{"formula": "Mn-doped (11-22)[1-100] symmetric tilt grain boundary in hcp Ru", "case": "substitutional (Ru replaced), solute loading 4.23 atoms per nm²", "xc": "LDA + Landauer transport", "remark": "the same calculation in r2SCAN missed its lab check on pure metals' clean boundaries; the functionals differ widely on the added resistance; what a magnetic solute adds depends strongly on the functional; may not be converged", "additional specific resistance due to the solute [fΩ m²]": 0.088, "specific resistance (resistance × area) [fΩ m²]": 0.478, "mean electron reflection probability [%]": 44.5, "Landauer conductance per unit area [×10¹⁵ S/m²]": 0.9309}
{"formula": "Mg at the Σ5 symmetric tilt GB in bcc Mo with boundary plane (310) and tilt axis [001]", "case": "substitutional (Mo replaced), solute loading 3.19 atoms per nm²", "xc": "LAK + Landauer transport", "remark": "the same calculation in r2SCAN missed its lab check on pure metals' clean boundaries; may not be converged", "additional specific resistance due to the solute [fΩ m²]": 0.383, "specific resistance (resistance × area) [fΩ m²]": 1.09, "mean electron reflection probability [%]": 56.2, "Landauer conductance per unit area [×10¹⁵ S/m²]": 0.5179}
{"formula": "CsCl-type RuAl bicrystal with W-for-Ru substitution at its Σ5 (310)[001] symmetric tilt boundary", "case": "3.55 solutes per nm² of boundary", "xc": "PBEsol + Landauer transport", "remark": "the same calculation in r2SCAN missed its lab check on pure metals' clean boundaries; may not be converged", "additional specific resistance due to the solute [fΩ m²]": 1, "specific resistance (resistance × area) [fΩ m²]": 3.25, "mean electron reflection probability [%]": 81.0, "Landauer conductance per unit area [×10¹⁵ S/m²]": 0.2494}
{"formula": "O interstitial at the asymmetric Σ75 (3 -4 0)/(2 -11 10) grain boundary in fcc Cu (misorientation 52.2°)", "case": "site 50 of 96, sorted from most to least stable with an ML potential, 1.04 solute atoms nm⁻²", "xc": "LAK + Landauer transport", "remark": "the same calculation in r2SCAN missed its lab check on pure metals' clean boundaries", "additional specific resistance due to the solute [fΩ m²]": 0.123, "specific resistance (resistance × area) [fΩ m²]": 0.325, "mean electron reflection probability [%]": 27.5, "Landauer conductance per unit area [×10¹⁵ S/m²]": 0.8456}
{"formula": "tungsten at the Σ5 [001](310) symmetrical tilt grain boundary in fcc iridium", "case": "substitutional (Ir replaced), solute loading 4.28 atoms per nm²", "xc": "r2SCAN + Landauer transport", "remark": "this method missed its lab check on pure metals' clean boundaries; may not be converged", "additional specific resistance due to the solute [fΩ m²]": 0.184, "specific resistance (resistance × area) [fΩ m²]": 0.973, "mean electron reflection probability [%]": 66.5, "Landauer conductance per unit area [×10¹⁵ S/m²]": 0.6837}
{"formula": "H at the asymmetric 82° grain boundary (-1 3 -2)/(-1 0 1) in C54 TiSi2", "case": "lowest arrangement found, 4.97 solute atoms per nm², with a the shortest axis and c the longest", "xc": "r2SCAN + Landauer transport", "remark": "this method missed its lab check on pure metals' clean boundaries", "additional specific resistance due to the solute [fΩ m²]": 0.1, "specific resistance (resistance × area) [fΩ m²]": 2.11, "mean reflection coefficient for electrons arriving from the (-1 3 -2) grain [%]": 56.8, "mean reflection coefficient for electrons arriving from the (-1 0 1) grain [%]": 57.8, "Landauer conductance per unit area [×10¹⁵ S/m²]": 0.2721}
{"formula": "Ag substituting for Ni at the Σ3 (112)[1-10] symmetric tilt grain boundary in CsCl-type NiAl", "case": "4.98 solute atoms per nm²", "xc": "PBEsol + Landauer transport", "remark": "the same calculation in r2SCAN missed its lab check on pure metals' clean boundaries; the solute changed the boundary's structure; may not be converged", "additional specific resistance due to the solute [fΩ m²]": 0.040, "specific resistance (resistance × area) [fΩ m²]": 0.321, "mean electron reflection probability [%]": 25.2, "Landauer conductance per unit area [×10¹⁵ S/m²]": 0.7857}
{"formula": "Ni at the Σ11 (113)[1-10] symmetric tilt grain boundary in fcc Rh", "case": "substituting for Rh, 1.19 solute atoms per nm²", "xc": "r2SCAN + Landauer transport", "remark": "this method missed its lab check on pure metals' clean boundaries; what a magnetic solute adds depends strongly on the functional; the functionals differ on the solute's moment; may not be converged", "additional specific resistance due to the solute [fΩ m²]": 0.022, "specific resistance (resistance × area) [fΩ m²]": 0.216, "mean electron reflection probability [%]": 33.8, "Landauer conductance per unit area [×10¹⁵ S/m²]": 1.564}
{"formula": "Si substituting for Ni at the (111) twin boundary in MnP-type NiSi", "case": "2.63 solute atoms per nm²", "xc": "PBEsol + Landauer transport", "remark": "the same calculation in r2SCAN missed its lab check on pure metals' clean boundaries; may not be converged", "additional specific resistance due to the solute [fΩ m²]": 0.16, "specific resistance (resistance × area) [fΩ m²]": 1.63, "mean electron reflection probability [%]": 50.4, "Landauer conductance per unit area [×10¹⁵ S/m²]": 0.3083}
{"formula": "P on the Sc site at the Σ5 (210)[001] symmetric tilt grain boundary of L1_2 Al3Sc", "case": "0.89 solutes per nm² of boundary", "xc": "LAK + Landauer transport", "remark": "the same calculation in r2SCAN missed its lab check on pure metals' clean boundaries; may not be converged", "additional specific resistance due to the solute [fΩ m²]": 0.42, "specific resistance (resistance × area) [fΩ m²]": 1.98, "mean electron reflection probability [%]": 53.3, "Landauer conductance per unit area [×10¹⁵ S/m²]": 0.2685}
{"formula": "P at the Σ7 (321)[-111] symmetric tilt grain boundary in bcc W", "case": "interstitial, 2.66 solute atoms per nm²", "xc": "PBEsol + Landauer transport", "remark": "the same calculation in r2SCAN missed its lab check on pure metals' clean boundaries; may not be converged", "additional specific resistance due to the solute [fΩ m²]": 0.46, "specific resistance (resistance × area) [fΩ m²]": 1.56, "mean electron reflection probability [%]": 58.7, "Landauer conductance per unit area [×10¹⁵ S/m²]": 0.3769}